DFT results

amorphous MoO<sub>3</sub> surface bearing 4.1 OH groups per square nanometer, a model of the native oxide on Mo metal, reaction O-H* + Ru(EtCp)(NC4H4) → O-Ru(NC4H4)* + EtCpH (Ru(EtCp)(NC4H4) = (ethylcyclopentadienyl)(pyrrolyl)ruthenium), lateral cell area 1.46 nm², under 10 Pa of gas
functional: transition-state theory on optB88-vdW//r2SCAN+rVV10
remark: r2SCAN+rVV10 missed its lab check on sticking probabilities; one patch of a glass that a learned potential made
log10 of the rate constant of the reaction from the adsorbed state in s⁻¹ (250 °C): -0.7